DFT results

Compound, Space group, System, Method, Remark, Result
CoNi3Al4, "Pmmm, #47", "Li_Ni (site 2 of 2), 1 in 12", TM, "doubtful: the cells may be in different spin or electronic states, so their differences needn't come from the stated change", mean density of states in a window of roughly ±0.4 eV centred on E_F 0.459 states/eV per atom; net spin magnetisation per cell 1.83 μ_B
MgY3N, -, "slab cut parallel to the (10-10) plane, about 8 Å thick ({211} on the underlying cubic axes), with Lu for the outermost Y", SOGGA, -, work function φ 3.0 eV
MgAg6Al, "P-6m2, #187", -, LDA, doubtful, mean density of states in a window of roughly ±0.4 eV centred on E_F 0.311 states/eV per atom
MgCuIn4, "I4/mcm, #140", "Cd_Mg, 1 in 4", TM, -, mean density of states in a window of roughly ±0.4 eV centred on E_F 0.311 states/eV per atom
BaY2O4, Fd-3m, "neutral Y interstitial, 28-atom cell", HSE06, "doubtful: a hybrid seldom loses a moment, so this one has probably kept a false state from its start", theoretical width of the largest electronic gap close to E_F 3.515 eV; theoretical E_LUMO − E_HOMO 0.000 eV; net spin magnetisation per cell 0.000 μ_B; largest on-site spin moment 0.009 μ_B
Al8PAs6Sb, "Pmm2, #25", "Se_Sb, 1 in 4", PET-OMat-S (machine-learned potential), -, ΔE_sub -1.2 eV
La2Au4Al3Si, "P-4m2, #115", "Pt_Au (site 1 of 3), 1 in 16", PBEsol, -, ΔE_sub -0.6 eV
Mg2Mo3O8, "P6_3mc, #186", "Zr_Mg (4-fold site), 1 in 4", r2SCAN, doubtful: this method may have relaxed the cell to another structure than the given one, ΔE_sub -0.1 eV
Sc4GaC2Bi, "P-6m2, #187", "(11-20) face, 8.4 Å film", r2SCAN, -, work function φ 2.8 eV
CsTlCu2Cl4, I222, "(010) surface, 4.0 Å film", HSE06, -, γ_surf 0.1 J/m²
CaC6, "P6_3/mmc, #194", -, HSE06, -, C33 110.7 GPa; C44 17.57 GPa; Poisson's ratio (Hill) 0.234
CuCdAlS3, "Cm, #8", "neutral V_S (next to 2 Al, 1 Cd and 1 Cu), 36-atom cell, from the pure elements", MACE-MPA-0 (machine-learned potential), -, defect formation energy 3.3 eV
Ge2N2O, "Cmc2_1, #36", "Br_N, 1 in 16", rev-vdW-DF2, doubtful: it includes the strain energy of another functional's geometry, ΔE_sub 3.3 eV
Pd5Se4, P21/c, -, LDA, -, volume per atom 18 Å³ per atom
TiSiC2, R3m, -, OFR2, -, theoretical E_g^dir 1.209 eV
SnGe3, "Cmcm, #63", "(001) face, 4.2 Å film, hydrogen-capped", MACE-MPA-0 (machine-learned potential), -, E_surf with the bulk solid and H2 molecules as reference states 0.299 J/m²